Q: What does r2SCAN give for the W-H pair (W_{Hf}–H_{i}) in ordered Hf0.5Zr0.5O2 in Pc, no. 7 (spin magnetic moments of 1 and 0 μB in charge states -2 and -3, respectively, metastable in charge state -3) (remark: this method missed its lab check)?
A: The (-2/-3) level relative to the valence band maximum is 4.46 eV and the (-2/-3) level's depth below the conduction band minimum is 0.01 eV.

Q: What does r2SCAN give for an As dopant on a Zn site (As_{Zn}) in ZnO (N↑ − N↓ equivalent to 1 μB at q = +2 and 0 μB at q = +1) (remark: one charge is never the lowest (negative U); this method missed its lab check)?
A: The (+2/+1) level relative to the valence band maximum is 0.31 eV and the (+2/+1) level's depth below the conduction band minimum is 0.95 eV.

Task: estimate the PBEsol on r2SCAN geometries result for an excess Zn atom in borophosphosilicate glass with B/Si = 3/14 and P/Si = 2/14 (ensemble mean over amorphous models, lowest-energy site in each) (remark: not checked against measurements; the glass is a bond-switching model).
Answer: (+2/0) level relative to the valence band maximum 2.21 eV

Task: estimate the HSE06 result for the Sr-H pair (Sr_{Hf}–H_{i}) in monoclinic HfO2 in P21/c, no. 14 (lowest formation energy configuration for each q) (remark: the pair may not be bound; not checked against measurements).
Answer: (-1/-3) level relative to the valence band maximum 4.49 eV, ∂(ε(-1/-3) − E_VBM)/∂P 9 meV/GPa and d(EC − ET)/dp, -1/-3 level -8 meV/GPa